Simulation summary

Within PBEsol, RuAl<sub>2</sub>B<sub>6</sub> (R-3m, rhombohedral) (ordering with R-3m symmetry, 42% of pairs unlike) (remark: doubtful: it includes the strain energy of another functional's geometry) is found to have an energy measured from that of the R-3m ordering with an unlike-pair fraction of 67% of -7.171 meV per atom.